Computed values

BaZrSi2O7 (space group C2) by hybrid DFT (HSE06) => calculated minimum direct energy gap 6.28 eV, calculated E_gap with SO coupling 6.07 eV
Rb2Li2ZrSe4 (space group No. 12) by hybrid DFT (HSE06) => calculated minimum direct energy gap 1.68 eV, calculated E_gap with SO coupling 1.60 eV
huntite (CaMg3(CO3)4) by GW (G₀W₀@r2SCAN) => calculated minimum direct energy gap 9.05 eV, quasiparticle renormalization factor Z at the VBM 0.81, Z_CBM 0.84
K3Ce2VS6 (space group No. 12) by hybrid DFT (HSE06) => calculated minimum direct energy gap 1.54 eV
Rb3U2O7 (space group No. 63) by hybrid DFT (HSE06) => calculated minimum direct energy gap 2.88 eV
Ba4MgGe2N6 (space group No. 70) by hybrid DFT (HSE06) => calculated minimum direct energy gap 2.89 eV, calculated E_gap with SO coupling 2.83 eV
VBrCl (space group No. 156) by hybrid DFT (HSE06) => calculated minimum direct energy gap 4.20 eV
Tl3Np3PuSe8 (space group R-3m) by hybrid DFT (HSE06) => calculated minimum direct energy gap 0.63 eV